Calculated properties

1. WCl5/C54-TiSi2(001) adsorption system with a bare substrate, coverage 0.64 per nm², intact: r2SCAN+rVV10 (remark: the thin slab distorts; the surface is metastable, as it has a lower form; at best metastable, as a reacted form is lower in r2SCAN+rVV10) shortest adsorbate–surface W–Ti distance 3.10 Å, shortest adsorbate–surface Cl–Ti distance 2.35 Å, shortest adsorbate–surface W–Si distance 2.49 Å, maximum change in W–Cl bond length upon adsorption 0.381 Å